When molybdenum substituting for zirconium in ZrTi2 (P-6m2) (sublattice concentration 1/12) is calculated with PET-OMAD-S (machine-learned potential), the substitution energy E_sub is 0.07 eV.
We ran PBE on a 2D sheet of Pb2Pt2S3Se5 and found that its nearest-neighbor distance averaged over all atoms is 2.542 angstrom, its geometric thickness (center to center of the outermost atoms) is 3.471 angstrom, its a-axis lattice constant is 3.809 angstrom, its cell length b is 13.21 angstrom and its Pb–neighbour distance averaged over the 6 closest atoms is 2.787 angstrom.
We ran PBEsol on ilmenite cadmium metastannate (R-3) and found that its calculated energy band gap is 1.04 eV. In experiments on it, the band gap is 3.07 eV (ilmenite).
When the (010) surface of InGa2As3 (Imm2) (film thickness 6.2 Å) is calculated with PBE+D3 (remark: doubtful: it includes the strain energy of another functional's geometry), the surface energy is 0.79 J/m².